When orthorhombic La3Ag2Al9 (No. 71) is calculated with r2SCAN meta-GGA, the bare Drude plasma energy is 3.03 eV, the smallest principal Drude plasma energy ħω_p is 2.72 eV, the lowest plasmon energy ħω_pl is 13.11 eV, the localised surface plasmon Q factor (−ε1/ε2) for 633 nm light is 0.07, the solar energy absorption of an opaque layer is 39 % and the visible light transmission (VLT) through a 10 nm film is 17 %.
We ran r2SCAN meta-GGA on La2RhCu3 (Pmm2) and found that its bare Drude plasma energy is 3.38 eV, its smallest principal Drude plasma energy ħω_p is 2.96 eV, its lowest plasmon energy ħω_pl is 11.02 eV, its localised surface plasmon Q factor (−ε1/ε2) for 633 nm light is 0.13, its solar energy absorption of an opaque layer is 41 % and its visible light transmission (VLT) through a 10 nm film is 24 %.
When orthorhombic Sb (No. 51) is calculated with r²SCAN+rVV10, the bare Drude plasma energy is 6.63 eV, the smallest principal Drude plasma energy ħω_p is 3.66 eV, the lowest plasmon energy ħω_pl is 5.37 eV, the localised surface plasmon Q factor (−ε1/ε2) for 633 nm light is 1.3, the solar energy absorption of an opaque layer is 17 % and the visible light transmission (VLT) through a 10 nm film is 13 %.
We ran r2SCAN meta-GGA on La2CuAu (Pmc21) and found that its bare Drude plasma energy is 2.49 eV, its smallest principal Drude plasma energy ħω_p is 2.22 eV, its lowest plasmon energy ħω_pl is 11.20 eV, its localised surface plasmon Q factor (−ε1/ε2) for 633 nm light is 0.65, its solar energy absorption of an opaque layer is 38 % and its visible light transmission (VLT) through a 10 nm film is 37 %.
We ran r2SCAN meta-GGA on monoclinic Pr4Pd10In21 (No. 12) and found that its bare Drude plasma energy is 3.41 eV, its smallest principal Drude plasma energy ħω_p is 1.93 eV, its lowest plasmon energy ħω_pl is 12.12 eV, its localised surface plasmon Q factor (−ε1/ε2) for 633 nm light is 0.17, its solar energy absorption of an opaque layer is 37 % and its visible light transmission (VLT) through a 10 nm film is 19 %.
We ran r²SCAN+rVV10 on orthorhombic La2YSe4 (No. 63) and found that its bare Drude plasma energy is 2.09 eV, its smallest principal Drude plasma energy ħω_p is 1.04 eV, its lowest plasmon energy ħω_pl is 1.21 eV, its transparency window width above the plasmon energy is 0.10 eV, its solar energy absorption of an opaque layer is 75 % and its visible light transmission (VLT) through a 10 nm film is 78 %.
When tetragonal MgPt9Sn2 (No. 123) is calculated with r2SCAN meta-GGA, the bare Drude plasma energy is 3.09 eV, the smallest principal Drude plasma energy ħω_p is 2.37 eV, the lowest plasmon energy ħω_pl is 22.80 eV, the solar energy absorption of an opaque layer is 40 %, the visible light transmission (VLT) through a 10 nm film is 11 % and the hyperbolic spectral bandwidth Δ(ħω) is 0.00 eV.
We ran r2SCAN meta-GGA on cubic NiPtCuGa (No. 216) and found that its bare Drude plasma energy is 6.34 eV, its lowest plasmon energy ħω_pl is 14.54 eV, its localised surface plasmon Q factor (−ε1/ε2) for 633 nm light is 0.12, its solar energy absorption of an opaque layer is 37 %, its visible light transmission (VLT) through a 10 nm film is 27 % and its avg. Im ε_inter for λ from 800 to 2500 nm is 20.
We ran r2SCAN meta-GGA on tetragonal MgIr2Ga (No. 123) and found that its bare Drude plasma energy is 6.91 eV, its lowest plasmon energy ħω_pl is 19.68 eV, its solar energy absorption of an opaque layer is 39 %, its visible light transmission (VLT) through a 10 nm film is 32 %, its hyperbolic spectral bandwidth Δ(ħω) is 0.00 eV and its avg. Im ε_inter for λ from 800 to 2500 nm is 10.
When cubic YSc6S8 (No. 225) is calculated with r2SCAN meta-GGA, the bare Drude plasma energy is 4.47 eV, the lowest plasmon energy ħω_pl is 2.20 eV, the transparency window width above the plasmon energy is 0.75 eV, the localised surface plasmon Q factor (−ε1/ε2) for 633 nm light is 1.3, the solar energy absorption of an opaque layer is 42 % and the visible light transmission (VLT) through a 10 nm film is 91 %.
We ran r2SCAN meta-GGA on hexagonal PtZn2Ga (No. 194) and found that its bare Drude plasma energy is 6.35 eV, its smallest principal Drude plasma energy ħω_p is 4.18 eV, its lowest plasmon energy ħω_pl is 15.26 eV, its solar energy absorption of an opaque layer is 41 %, its visible light transmission (VLT) through a 10 nm film is 27 % and its hyperbolic spectral bandwidth Δ(ħω) is 0.18 eV.
We ran r2SCAN meta-GGA on orthorhombic Pd3S (No. 63) and found that its bare Drude plasma energy is 2.83 eV, its smallest principal Drude plasma energy ħω_p is 2.21 eV, its lowest plasmon energy ħω_pl is 17.17 eV, its localised surface plasmon Q factor (−ε1/ε2) for 633 nm light is 0.46, its solar energy absorption of an opaque layer is 45 % and its visible light transmission (VLT) through a 10 nm film is 40 %.